First-principles data

- amorphous InGaZnO4, Zn atom (neighbours O at 1.94, 1.95, 1.97 and 2.05 Å; nearest metal Ga at 3.07 Å; 2.74 Å from the defect) at interstitial H (charge 0; as H on metal; nearest metals Zn at 1.8 Å, Zn at 2.7 Å, Ga at 3.0 Å, Ga at 3.3 Å and Ga at 3.3 Å): r2SCAN (remark: a learned potential made the glass; this form is never the stable one in HSE06) atomic s spin population ρs in the PAW sphere -0.001 electrons, np↑ − np↓ within the atomic PAW sphere -0.002 electrons, d component of the site-projected spin magnetisation (PAW sphere) 0.001 electrons